Calculations on MgCuAs2 (space group Fmmm) with DFT-r2SCAN yield a mean Bader effective charge QB of Mg of 1.64 e, a mean Bader effective charge QB of Cu of 0.02 e and a mean Bader effective charge QB of As of -0.83 e.

Calculations on orthorhombic RhPtZn₆ intermetallic (space group Pmm2) with DFT-r2SCAN yield a mean Bader effective charge QB of Rh of -0.79 e, a mean Bader effective charge QB of Pt of -1.11 e and a mean Bader effective charge QB of Zn of 0.32 e.

Calculations on tetragonal MnFeIr₄Ga₂ intermetallic (space group P4/mmm) with DFT-r2SCAN yield an intraband plasma frequency of 3.78 eV, a Fermi velocity vF (rms) of 6.18 ×10⁵ m/s, a product of resistivity and mean free path of 24.9 ×10⁻¹⁶ Ω m², a lowest free-carrier plasma energy of 3.63 eV, a highest plasma frequency ωp in any direction of 3.85 eV and a ρλ product along the best axis of 24.0 ×10⁻¹⁶ Ω m².

With DFT-r2SCAN, we obtain for tetragonal Pt₈In intermetallic (space group I4/mmm) (remark: metallic, and in good metals electrons carry most of the heat) a K/μ of 3.74, a longitudinal sound velocity vL of 4.14 km/s, a speed of sound (transverse waves) of 1.84 km/s, an average sound speed v_avg of 2.07 km/s, a characteristic Debye temperature Θ of 247 K and a minimum lattice thermal conductivity κ_min of 0.69 W/(m K).

With DFT-r2SCAN, we obtain for monoclinic Ba₂Ga₂Al intermetallic (space group C2/m) a number of 5p electrons per barium atom in filled states of 5.9, a barycentre of the filled part of the Ba 5p band referenced to the Fermi energy of -13.95 eV, a number of 4s electrons per gallium atom in filled states of 1.3, a barycentre of the filled part of the Ga 4s band referenced to the Fermi energy of -6.00 eV, a number of 4p electrons per gallium atom in filled states of 2.7 and a barycentre of the filled part of the Ga 4p band referenced to the Fermi energy of -1.81 eV.

With r2SCAN+rVV10, we obtain for MnNb3Te6 (space group P6322) an unsigned on-site spin magnetic moment (Mn, w/ SOC) of 4.19 μ_B.

With DFT-r2SCAN, we obtain for defect chalcopyrite cobalt thiogallate a number of 3d electrons per cobalt atom in filled states of 7.4, an occupied Co 3d band center relative to the valence band maximum of -2.20 eV, a number of 4s electrons per gallium atom in filled states of 1.0, an occupied Ga 4s band center relative to the valence band maximum of -7.73 eV, a number of 4p electrons per gallium atom in filled states of 1.7 and a number of 3p electrons per sulfur atom in filled states of 4.7.

With DFT-r2SCAN, we obtain for hexagonal Rb₂SnGe₃O₉ (space group P6₃/m) an electric field gradient Vzz at Rb of 7.46 ×10²¹ V/m², an asymmetry parameter of the electric field gradient at Rb of 0.00, an abs(CQ) for Rb of 24.1 MHz, a highest-frequency Rb NQR line of 12.0 MHz, an electric field gradient Vzz at Sn of -1.99 ×10²¹ V/m² and an asymmetry parameter of the electric field gradient at Sn of 0.00.

Calculations on Y6Te2Se (space group C2/m) with r2SCAN+rVV10 yield a small-sphere absorption in water over the 400–700 nm range of 23 μm²/μm³ and a small-sphere absorption in water over the 700–1350 nm range of 7.3 μm²/μm³.

With DFT-r2SCAN, we obtain for Sc2CoNiGa (space group Imm2) a ΔHf of -0.49 eV atom⁻¹.

Calculations on tetragonal Mo₄Al intermetallic (space group I4/m) with DFT-r2SCAN yield a DOS at the Fermi level of 0.54 per eV per atom.

With DFT-r2SCAN, we obtain for YMoN3 (space group Pmc21) an average electron effective mass of 1.30 m₀.

With DFT-r2SCAN, we obtain for Sr2LaCu2GaO7 (space group Ima2) a 44 component of the elastic stiffness tensor in Voigt notation of 62.1 GPa, a 55 component of the elastic stiffness tensor in Voigt notation of 51.2 GPa and a 66 component of the elastic stiffness tensor in Voigt notation of 56.4 GPa.

With DFT-r2SCAN, we obtain for tetragonal Ti₂MoMn₃ intermetallic (space group P4/mmm) an ε′(633 nm) of 14 and an imaginary part of the relative permittivity at 633 nm of 30.

Calculations on orthorhombic yttrium bismuth sulfide Y₄BiS₂ (space group Cmcm) with r2SCAN+rVV10 yield a rigidity modulus of 40.4 GPa, a modulus of elasticity of 104 GPa, a Poisson ratio (ν) of 0.29, a mass per unit volume of 5.97 g/cm3, an incompressibility K of 80.5 GPa and a universal elastic anisotropy index of 0.62.

Calculations on the 57Fe Mössbauer spectrum of Ti6Fe5Ru (space group Immm) with DFT-r2SCAN yield a ⟨δ⟩ relative to α-Fe of -0.24 mm/s.

Calculations on tetragonal La₆Co₁₃Pb intermetallic (space group I4/mcm) with DFT-r2SCAN yield a mean atomic volume of 19.1 Å³/atom.

Calculations on hexagonal nickel tin antimonide Ni₂SnSb (space group P6̄m2) with DFT-r2SCAN yield a bandwidth of hyperbolic dispersion of 0.00 eV and an interband ε2 averaged over 800–2500 nm of 23.

With r2SCAN+rVV10 shifted to the HSE06 gap, we obtain for monoclinic Ba₄SbTe₂I (space group P2/m) a refractive index extrapolated to infinite wavelength of 2.52, a clamped-ion dielectric permittivity ε(∞) of 6.36, a refractive index at a wavelength of 589 nm of 2.72, a Δn(λ → ∞) of 0.062, a birefringence at a wavelength of 589 nm of 0.187 and a direct absorption onset at α = 1 μm⁻¹ of 1.08 eV.

With DFT-r2SCAN, we obtain for cubic ScCuZn₂ intermetallic (space group F4̄3m) a small-sphere absorption in water over the 400–700 nm range of 20 μm²/μm³ and a small-sphere absorption in water over the 700–1350 nm range of 5.6 μm²/μm³.

Calculations on Rb3La3US8 (space group R-3m) with r2SCAN+rVV10 yield an abs(CQ) for La of 41.8 MHz and a highest-frequency La NQR line of 8.90 MHz.

Calculations on monoclinic palladium bismuth sulfide Pd₃Bi₂S₂ (space group C2/m) with DFT-r2SCAN yield an imaginary part of the interband dielectric function at 0.5 eV of 35, an imaginary part of the interband dielectric function at 0.75 eV of 31, an imaginary part of the interband dielectric function at 1 eV of 25, an imaginary part of the interband dielectric function at 1.25 eV of 23, an imaginary part of the interband dielectric function at 1.5 eV of 23 and an imaginary part of the interband dielectric function at 2 eV of 18.

With r2SCAN+U+rVV10, we obtain for orthorhombic cesium thallium copper bromide Cs₂TlCuBr₅ (space group Cmc2₁) an occupied Cu 3d band center relative to the valence band maximum of -1.54 eV, a number of 4p electrons per bromine atom in filled states of 5.5 and an occupied Br 4p band center relative to the valence band maximum of -2.06 eV.

With DFT-r2SCAN, we obtain for monoclinic niobium iridium tin silicide Nb₂Ir₂SnSi (space group Pm) a number of 4d electrons per niobium atom in filled states of 4.1, an occupied Nb 4d band center relative to the valence band maximum of -2.30 eV, a number of 5d electrons per iridium atom in filled states of 7.9, an occupied Ir 5d band center relative to the valence band maximum of -3.21 eV, a number of 5s electrons per tin atom in filled states of 1.3 and an occupied Sn 5s band center relative to the valence band maximum of -7.89 eV.